Calculated properties

r2SCAN run on Y2Pt4InAl [P-3m1] finished: E_f = -1.1 eV atom⁻¹
r2SCAN+rVV10 run on Cs₂KNpCl₆ (cesium potassium neptunium chloride) [No. 166] finished: splitting between the top valence band and the next same-spin band = 0.13 eV
r2SCAN+rVV10 run on Ag₃BO₃ [No. 194] finished: O-site V_zz = 4.95 ×10²¹ V/m², asymmetry parameter of the electric field gradient at O = 0.18, O NQCC (absolute value) = 3.07 MHz, highest ν_NQR(O) = 0.914 MHz
r2SCAN run on Ca₃Ir₂Ge₂ (calcium iridium germanide) [No. 57] finished: number of 5d electrons per iridium atom in filled states = 8.4, iridium 5d band centre (filled states only, Fermi level at zero) = -2.43 eV, number of 4s electrons per germanium atom in filled states = 1.6, germanium 4s band centre (filled states only, Fermi level at zero) = -8.88 eV, number of 4p electrons per germanium atom in filled states = 3.5, germanium 4p band centre (filled states only, Fermi level at zero) = -2.84 eV
r2SCAN run on CeZnGe (cerium zinc germanide) [No. 194] finished: real dielectric function ε_1(633 nm) = 6.5, imaginary part of the dielectric function at 633 nm = 22
r2SCAN run on LiBi3O4Br2 [Amm2] finished: hole effective mass along b = 1.1 mₑ, hole effective mass along the a axis = 2.4 mₑ, c-axis hole effective mass = 3.8 mₑ
r2SCAN run on apatite-type NaSr₃Y(PO₄)₃F [No. 147] finished: bulk modulus = 82 GPa
HSE06 run on C₁₆H₂Br₂F₁₀N₄ [No. 2] finished: calculated electronic band gap = 2.8 eV
r2SCAN with spin–orbit coupling run on MnGaAlSe₄ (manganese gallium aluminum selenide) [No. 82] finished: magnetocrystalline anisotropy constant = 0.070 MJ/m³, E_MAE = 0.075 meV per magnetic atom
r2SCAN run on La₄Zn₇Ge₆ (lanthanum zinc germanide) [No. 12] finished: volume = 21 A^3/atom
r2SCAN+rVV10 run on Rb3K3Te2S4 [P-62m] finished: ΔE_hull = 30 meV atom⁻¹, E_coh = 2.94 eV atom⁻¹, D_calc = 2.92 g cm⁻³, formation energy with SOC = -1.062 eV atom⁻¹
r2SCAN+rVV10 run on Cs₃K₃CaBr₈ (cesium potassium calcium bromide) [No. 166] finished: electron mass m* in the basal (ab) plane = 0.43 mₑ, effective mass of electrons along the crystallographic c axis = 0.44 mₑ
r2SCAN shifted to the HSE06 gap with spin–orbit coupling run on Ag3Bi3TiSe8 [R-3m] finished: refractive index perpendicular to the c axis at 589 nm = 4.90, refractive index along the c axis at 589 nm = 5.12
r2SCAN run on Hf2Pt3Ag [P4mm] finished: lightness (L*) = 68, CIE a* = -3, CIE b* = -5, C* (CIELAB color) = 6
r2SCAN+rVV10 run on Sr4SnSbO [Cmcm] finished: E_f = -1.6 eV atom⁻¹
r2SCAN run on BaBe₂As₂ (barium beryllium arsenide) [No. 139] finished: electron mass m* in the basal (ab) plane = 0.35 mₑ, effective mass of electrons along the crystallographic c axis = 2.8 mₑ
r2SCAN run on Ag-Ga-Al compound Ag₂Ga₃Al₄ [No. 12] finished: ratio of absorption cross-section to particle volume for a small sphere suspended in water at wavelengths of 400 to 700 nm = 5.3 μm²/μm³, ratio of absorption cross-section to particle volume for a small sphere suspended in water at wavelengths of 700 to 1350 nm = 1.2 μm²/μm³
r2SCAN run on LaNi2AsN [Cmcm] (remark: metallic, and in good metals electrons carry most of the heat) finished: electron thermal conductivity k_e at 300 K (WF law) = 19 W/mK, Pugh's ductility index (B/G) = 1.89, longitudinal wave velocity = 5.67 km/s, v_t = 3.16 km/s, average sound velocity = 3.52 km/s, Debye characteristic temperature = 429 K, minimum phonon thermal conductivity = 1.1 W/mK
r2SCAN run on Ca-Pd-Sn compound CaPd₂Sn [No. 59] finished: R(450 nm) = 42 %, R(550 nm) = 53 %, R(633 nm) = 64 %, R(650 nm) = 65 %
r2SCAN run on Rh₂CrSi (rhodium chromium silicide) [No. 139] finished: mean imaginary dielectric constant ε₂ due to interband transitions at wavelengths of 800 to 2500 nm = 20
r2SCAN+U shifted to the HSE06 gap run on Ce₄FeO₁₀ (cerium iron oxide) [No. 13] finished: refractive index in the long-wavelength limit = 2.47, clamped-ion dielectric permittivity ε(∞) = 6.12, refractive index at a wavelength of 589 nm = 2.73, Δn(λ → ∞) = 0.164, birefringence Δn at 589 nm = 0.295, lowest photon energy with direct absorption coefficient α_dir ≥ 1 μm⁻¹ = 2.21 eV
r2SCAN run on ScCo₂SiC [No. 63] finished: number of 2p electrons per carbon atom in filled states = 3.3, carbon 2p band centre (filled states only, Fermi level at zero) = -4.54 eV
r2SCAN run on Bi₂CmO₄At [No. 123] finished: CBM effective mass = 0.18 mₑ
r2SCAN+U run on BaNi₂(AsO₄)₂ [No. 148] finished: G = 45.3 GPa, modulus of elasticity = 112 GPa, ν = 0.23, D_calc = 5.26 g cm⁻³, incompressibility K = 56.5 GPa, universal anisotropic index = 1.3
HSE06 run on RbNa₂VCl₆ (rubidium sodium vanadium chloride) [No. 146] finished: calculated lowest direct bandgap = 3.12 eV
r2SCAN run on Nb-V-W compound Nb₂V₅W₄ [No. 2] finished: volume = 15 A^3/atom
r2SCAN run on Nb-Co-Ni-Rh compound NbCoNiRh [No. 47] finished: Rh-site V_zz = -5.15 ×10²¹ V/m², asymmetry parameter of the electric field gradient at Rh = 0.50
r2SCAN run on Sr2Cu5Al5 [Amm2] finished: absorptive part of the interband relative permittivity at 0.5 eV = 90, absorptive part of the interband relative permittivity at 0.75 eV = 44, absorptive part of the interband relative permittivity at 1 eV = 26, absorptive part of the interband relative permittivity at 1.25 eV = 24, absorptive part of the interband relative permittivity at 1.5 eV = 25, absorptive part of the interband relative permittivity at 2 eV = 26
r2SCAN run on Pd-Au-Bi compound Pd₁₅AuBi₄ [No. 123] finished: absorptive part of the interband relative permittivity at 0.5 eV = 62, absorptive part of the interband relative permittivity at 0.75 eV = 55, absorptive part of the interband relative permittivity at 1 eV = 53, absorptive part of the interband relative permittivity at 1.25 eV = 44, absorptive part of the interband relative permittivity at 1.5 eV = 39, absorptive part of the interband relative permittivity at 2 eV = 34
r2SCAN run on Mn₂Co₄Ga₂C (manganese cobalt gallium carbide) [No. 139] finished: R(450 nm) = 49 %, R(550 nm) = 50 %, R(633 nm) = 48 %, R(650 nm) = 48 %
r2SCAN with spin–orbit coupling run on Na₂BeSnF₆ (sodium beryllium tin fluoride) [No. 1] finished: hole-band spin splitting = 0.00 meV, spin-splitting energy ΔE (CB) = 0.00 meV, spin-splitting parameter α of the conduction band = 0.15 eV Å
HSE06 run on Au₂InSb (gold indium antimonide) [No. 38] finished: calculated electronic band gap = 0.0 eV